Crystal & Space group & Functional & Remark & Magnetic moment per atom [Bohr magnetons per atom] \\
\hline
Au5 K3 Si2 & P-3m1 & r2SCAN & - & 0.0 \\
Cl3 Co2 Na3 S2 & I4/mmm & r2SCAN+rVV10 & the magnetic order is undecided & 0.1 \\